Calculated properties

Q: What does the study of adsorption in BEEF-vdW (on RPBE's structures) give for the (001) surface of Rh7Bi4S4 (C2/m)?
A: The σ(E$_{ads}$) of OOH from the BEEF-vdW ensemble is 0.36 eV.

Q: What does r²SCAN give for NdLuO3 (Pnma)?
A: The E$_{f}$ is -3.73 eV per atom.

Task: estimate the r²SCAN result for the (0001) surface of PrNi5Sn (P63/mmc).
Answer: work function 3.04 eV

Q: What does r²SCAN0 give for Ba9Ca17SnO27 (P3m1)?
A: The E$_{f}$ is -2.88 eV per atom.